We ran PBEsol+DMFT on Co3IrAl4 (#229) and found that its largest lasting moment of a d shell in the paramagnet is 0.189 μB, its largest instantaneous moment of a d shell is 1.331 μB and its mass enhancement of the quasiparticles is 1.438.
We ran PBEsol+DMFT on the Co3Al (110) surface (#225) (7.9 Å film) and found that its largest lasting moment of a d shell in the paramagnet is 1.431 μB, its largest instantaneous moment of a d shell is 1.796 μB and its mass enhancement of the quasiparticles is 3.370.